CsSnIBr2 perovskite [P4/mmm], +2% [110] uniaxial strain by PBEsol -> E(ε) − E(0) 1.009 meV atom⁻¹, uniaxial tensile stress (negative in compression) 0.409 GPa
Ga8P7As [R3], +2% biaxial strain parallel to (0001), zero out-of-plane strain by GFN1-xTB (tight binding) -> E(ε) − E(0) 7.274 meV atom⁻¹, average in-plane stress (tensile positive) 2.630 GPa
Ta2AsP [Imm2], (001) biaxial strain, ε = -1% by PET-OMat-S (machine-learned potential) -> E(ε) − E(0) 3.695 meV atom⁻¹, average in-plane stress (tensile positive) -3.566 GPa
lithium hydroxide (LiOH) [R3m], ε = -4.5% along [0001], all other strain components zero by r2SCAN -> E(ε) − E(0) 5.508 meV atom⁻¹, uniaxial tensile stress (negative in compression) -5.295 GPa
Ag2NiSn [P4/nmm], (001) biaxial strain, ε = -4.5% by PET-OMAD-S (machine-learned potential) -> E(ε) − E(0) 14.81 meV atom⁻¹, average in-plane stress (tensile positive) -4.019 GPa
MgCdS2 [P3m1], -2% [11-20] uniaxial strain by CHGNet 0.3.0 (machine-learned potential) -> E(ε) − E(0) 0.726 meV atom⁻¹, uniaxial tensile stress (negative in compression) -0.465 GPa
wurtzite InAs [P63mc], +0.5% biaxial strain in the (0001) plane by GFN1-xTB (tight binding) -> E(ε) − E(0) 0.399 meV atom⁻¹, average in-plane stress (tensile positive) 0.444 GPa
GePbCSn [P-4m2], -2.4% biaxial strain parallel to (001), zero out-of-plane strain by PET-OMAD-S (machine-learned potential) -> E(ε) − E(0) 12.80 meV atom⁻¹, average in-plane stress (tensile positive) -4.002 GPa
Hf3Ti2N5 [R-3m], -2.4% biaxial strain parallel to (0001), zero out-of-plane strain by PBE (remark: doubtful) -> E(ε) − E(0) 25.59 meV atom⁻¹
hcp titanium, -2.4% biaxial strain parallel to (0001), zero out-of-plane strain by GFN1-xTB (tight binding) -> E(ε) − E(0) 22.75 meV atom⁻¹, average in-plane stress (tensile positive) -9.848 GPa
In2CS [P3m1], (0001) biaxial strain, ε = +2% by PBEsol -> E(ε) − E(0) 8.543 meV atom⁻¹, average in-plane stress (tensile positive) 3.297 GPa
γ-lithium orthovanadate, -3% [001] uniaxial strain by r2SCAN -> E(ε) − E(0) 2.207 meV atom⁻¹, uniaxial tensile stress (negative in compression) -1.553 GPa
MgZnO2 [C2/m], +2% [010] uniaxial strain by rigid-ion Morse (force field) -> E(ε) − E(0) 2.987 meV atom⁻¹, uniaxial tensile stress (negative in compression) 5.083 GPa
TaS2, sheet, +2% biaxial strain in its plane by PBE (remark: doubtful) -> E(ε) − E(0) 8.852 meV atom⁻¹
zinc-blende AlP [F-43m], -0.8% biaxial strain in the (110) plane by GFN1-xTB (tight binding) -> E(ε) − E(0) 1.171 meV atom⁻¹, average in-plane stress (tensile positive) -1.141 GPa
In2TlGaTe4 [I222], -3.6% biaxial strain parallel to (100), zero out-of-plane strain by PBEsol -> E(ε) − E(0) 17.86 meV atom⁻¹, average in-plane stress (tensile positive) -2.629 GPa
silver tellurite (Ag2TeO3) [C2/m], -3% [100] uniaxial strain by PBEsol -> E(ε) − E(0) 1.326 meV atom⁻¹, uniaxial tensile stress (negative in compression) -0.689 GPa
cobalt monoboride (CoB) [Cmcm], +1.2% [100] uniaxial strain by PBEsol (remark: doubtful: it includes the strain energy of another functional's geometry) -> E(ε) − E(0) 3.527 meV atom⁻¹
polar orthorhombic hafnia [Pca2_1], (001) biaxial strain, ε = +1% by PBEsol (remark: doubtful) -> E(ε) − E(0) 3.025 meV atom⁻¹
IrMoO5 [Amm2], (001) biaxial strain, ε = +3% by SevenNet-l3i5 (machine-learned potential) -> E(ε) − E(0) 33.66 meV atom⁻¹, average in-plane stress (tensile positive) 12.50 GPa
Ta5NbN6 [Cm], +3% [100] uniaxial strain by r2SCAN -> E(ε) − E(0) 13.96 meV atom⁻¹, uniaxial tensile stress (negative in compression) 13.01 GPa
CdHgTe2 [P3m1], +1% uniaxial strain along [11-20] by PBEsol -> E(ε) − E(0) 0.357 meV atom⁻¹, uniaxial tensile stress (negative in compression) 0.354 GPa
Ti3Fe5 [Im-3m], -3% biaxial strain in the (001) plane by EAM (force field) -> E(ε) − E(0) 11.24 meV atom⁻¹, average in-plane stress (tensile positive) -4.219 GPa
WSeTe [P-3m1], +2% biaxial strain parallel to (0001), zero out-of-plane strain by rev-vdW-DF2 -> E(ε) − E(0) 10.25 meV atom⁻¹, average in-plane stress (tensile positive) 3.497 GPa